orthorhombic TiMo3S8 (Pmm2) by DFT-LDA => DOS within ~0.4 eV of EF 0.315 states/eV per atom
orthorhombic Ba2Au3Zn4Sn (C222), Cd atom occupying a Zn lattice site (site 2 of 3), 1 in 12 by DFT (PBEsol) => DOS within ~0.4 eV of EF 0.500 states/eV per atom
MnCoPd6 (P4/mmm), neutral O interstitial, 32-atom cell, from the pure elements by DFT (PBEsol) => E_form 0.40 eV
hexagonal zinc telluride (ZnTe) (P6422), Pt atom occupying a Zn lattice site, 1 in 12 by DD-RSH-CAM => computed width of the largest electronic gap close to EF 0.236 eV, computed energy separation between the highest filled and lowest empty states 0.236 eV [expt.: undoped ZnTe (F-43m): band gap 2.26 eV (298 K)]
orthorhombic K2Na3LiNi2O4 (C222) by PET-OMat-S (machine-learned potential) => mean atomic volume 16.1 Å3/atom
orthorhombic yttrium scandate (YScO3) (Imma), Ba atom occupying an Y lattice site, 1 in 6 by r²SCAN-L => total magnetic moment per cell 0.999 μB, highest spin moment of any atom 0.476 μB
tetragonal CdSn3Te4 (P4/mmm) by v2-sregTM => DOS within ~0.4 eV of EF 0.164 states/eV per atom
hexagonal Sc3FeIn3Ge2 (P-62m) by r2SCAN meta-GGA (remark: doubtful: it includes the strain energy of another functional's geometry) => E_f -0.44 eV per atom
ScRh2Si (I4/mmm), (100) surface, 6.2 Å film by r2SCAN meta-GGA => average nearest-neighbor distance 2.544 angstrom, height difference between the highest and lowest nuclei in the film 4.548 angstrom, closest atom–atom distance 2.489 angstrom
tetragonal MgMo4Ir5 (P4/mmm), neutral missing Mg atom, 40-atom cell, from the pure elements by r2SCAN meta-GGA => E_form 2.72 eV
RbKTeF6 (P3) by r2SCAN meta-GGA => unit-cell parameter a 6.436 angstrom, length of lattice vector c 4.177 angstrom
hexagonal Zr5ZnSb3 (P63/mcm) by v2-sregTM => DOS within ~0.4 eV of EF 0.521 states/eV per atom